Computed values

1. Hf3Zr2NbN6 (P3m1): DFT (PBEsol) lowest zone-center optical phonon frequency (negative if imaginary) 63.92 1/cm
2. Hf3NbO8 (Cmmm), +4.5% uniaxial strain along [010]: HISS calculated E_g 0.0 eV
3. TiIrCuIn (F-43m): SCAN near-Fermi-level density of states (DOS, window half-width ≈ 0.2 eV) 0.777 states/eV per atom, mean magnitude of the group velocity on the Fermi surface 3.191 10⁵ m/s
4. orthorhombic WGeO4 (#52), biaxial ε_∥ = +2%, (001) plane: DFT (PBEsol) strain-induced change in total energy 5.308 meV atom⁻¹, mean in-plane stress σ_∥ (positive = tensile) 3.369 GPa